Simulation summary

crystal	system	theory	remark	result
bare (100) surface of MgO	ordered monolayer of the alcohol C18H38O (R-OH → RO* + H*, R = octadecyl, H* on a surface anion), 3.79 molecules/nm², 1 per cell	BEEF-vdW on rev-vdW-DF2 geometries	not checked against measurements; protons moved, so the layer isn't quite the equation's product	energy change per molecule on reaction of the gas with the uncoated surface (negative if energy is released) -1.67 eV
cluster of 6 manganese atoms on a bare (10-10)-oriented wurtzite ZnO substrate	lowest-energy structure found, unreacted with the surface	HSE06+D3(BJ)//r²SCAN+rVV10	the same calculation in r2SCAN+rVV10 missed its lab check; a larger cell may hold a lower, longer shape; rests on an intact structure that is metastable against reacting with the surface; the flat form isn't level	fragmentation energy into adsorbed clusters of 4 and 2 atoms 0.39 eV
a shorted capacitor of monoclinic (P21/c) ZrO2 (001) between RuAl(110) electrodes	8 cation planes thick, clamped to the polar phase's lattice, twofold axis a along the polar phase's long axis, CsCl-type RuAl strained to fit the film, abrupt single-domain model	spin-polarized r²SCAN+rVV10 on geometries relaxed without spin	not checked against measurements	relative energy E_rel (reference: same electrode/film/electrode stack with a polar film) -31 meV per formula unit
Ru(0001) with no preadsorbed species	band of the C-H stretch of CH3 bonded to C (the higher in wavenumber of 2 such; one mode per cell) at the reacting site after the step AlMe2(OiPr) → AlMe(OiPr)* + Me*, cell area 1.0 nm²	r²SCAN+rVV10	the product may have lower forms	average length of the stretching bonds 1.095 Å; longitudinal Cartesian force constant between the bonded atoms 29.5 eV/Å²